Calculated properties

cubic Pb2MgTeO6 / HSE06 / theoretical direct gap Eg^dir: 4.22 eV
triclinic Sc11Ga20OsO48 in P1, no. 1 / r2SCAN / modulus of elasticity in shear: 84 GPa / Young's modulus: 216 GPa
rhombohedral W3Mn20C6 in R-3m, no. 166 / r2SCAN / density ρ: 9.15 g/cm³ / E_compound − E_competing phases: 167 meV atom⁻¹ / E_coh: 4.54 eV per atom / density of states at the Fermi energy: 0.61 per eV per atom
Zr5N4 in P-3m1 / r2SCAN / bulk modulus B0: 220 GPa